| crystal | symmetry | functional | result |
|---|---|---|---|
| TaNb4C4 | I4/m | r²SCAN | nearest-neighbour Nb–C distance 2.12 Å; nearest-neighbour Ta–C distance 2.20 Å |
| Ba2BiCuS5 | Cmc21 | r2SCAN+rVV10 | nearest-neighbour Cu–S distance 2.27 Å; nearest-neighbour Bi–S distance 2.58 Å; nearest-neighbour Ba–S distance 3.12 Å |
| Sc3NiCu2Al3 | P-62m | r²SCAN | nearest-neighbour Ni–Al distance 2.45 Å; nearest-neighbour Cu–Al distance 2.67 Å; nearest-neighbour Sc–Cu distance 2.73 Å |
| Y3BBi | Pm-3m | r2SCAN+rVV10 | nearest-neighbour Y–B distance 2.51 Å; nearest-neighbour Y–Bi distance 3.55 Å |
| NdPmO2Se | P3m1 | r²SCAN | nearest-neighbour Pm–O distance 2.35 Å; nearest-neighbour Nd–O distance 2.38 Å; nearest-neighbour Pm–Se distance 3.06 Å |
| K2Ca2BiSb | P4mm | r2SCAN+rVV10 | nearest-neighbour Ca–Sb distance 3.15 Å; nearest-neighbour Ca–Bi distance 3.19 Å; nearest-neighbour K–Bi distance 3.53 Å; nearest-neighbour K–Sb distance 3.54 Å |
| K3Nd2TmSe6 | C2/m | r2SCAN+rVV10 | nearest-neighbour Tm–Se distance 2.85 Å; nearest-neighbour Nd–Se distance 2.96 Å; nearest-neighbour K–Se distance 3.26 Å |
| Cs2NaFeF6 | Fm-3m | r2SCAN+U | nearest-neighbour Fe–F distance 1.96 Å; nearest-neighbour Na–F distance 2.40 Å; nearest-neighbour Cs–F distance 3.09 Å |
| Cs2LiBiBr6 | Fm-3m | r2SCAN+rVV10 | nearest-neighbour Li–Br distance 2.70 Å; nearest-neighbour Bi–Br distance 2.84 Å; nearest-neighbour Cs–Br distance 3.91 Å |
| SrRhV2O8 | P-3m1 | r²SCAN | nearest-neighbour V–O distance 1.64 Å; nearest-neighbour Rh–O distance 1.95 Å; nearest-neighbour Sr–O distance 2.63 Å |
| CsCuPS3 | P21/c | r2SCAN+rVV10 | nearest-neighbour P–S distance 2.03 Å; nearest-neighbour Cu–S distance 2.24 Å; nearest-neighbour Cs–Cu distance 3.49 Å; nearest-neighbour Cs–S distance 3.53 Å |
| AsSe | P212121 | r2SCAN+rVV10 | minimum As–As interatomic distance 2.44 Å; nearest-neighbour As–Se distance 2.45 Å |
| Nb14VGa | P4/mmm | r²SCAN | minimum Nb–Nb interatomic distance 2.81 Å; nearest-neighbour Nb–V distance 2.81 Å; nearest-neighbour Nb–Ga distance 2.87 Å |
| LaZnSi | I-4m2 | r²SCAN | minimum Si–Si interatomic distance 2.38 Å; minimum Zn–Zn interatomic distance 2.47 Å; nearest-neighbour La–Zn distance 3.23 Å; nearest-neighbour La–Si distance 3.26 Å |
| PbCe2Br8 | C2/m | r2SCAN+rVV10 | nearest-neighbour Ce–Br distance 2.92 Å; nearest-neighbour Pb–Br distance 2.99 Å |
| ScHfZrRh | P4mm | r²SCAN | nearest-neighbour Hf–Rh distance 2.80 Å; nearest-neighbour Sc–Rh distance 2.80 Å; nearest-neighbour Hf–Zr distance 3.10 Å |